Computed values

We ran r2SCAN+rVV10 on the etch step (*Si)2(*SiF)SiF + F(g) → (*Si)2SiF2 + *SiF• (F• breaking the Si-Si dimer bond) on dimer-reconstructed Si(100)-(2×1) surface with each dimer atom capped by one F (1.18 nm² cell) and found that its Si-F distance of the newly formed bond in the product is 1.59 Å. We ran r2SCAN+rVV10 on the etch step (*O)2SiF2 + HF(g) + HF(g) → (*O)SiF3 + *OH + HF(g) (HF breaking the Si-O back bond, with a second HF as the proton's relay; once the site has reacted with 1 HF) on NH₂-terminated α-cristobalite SiO₂(101) at 4.9 NH₂ nm⁻² (1.63 nm² cell) (remark: the surface is metastable, as it has a lower form) and found that its product Si-F bond length (new bond) is 1.57 Å and its product O-H bond length (new bond) is 0.97 Å.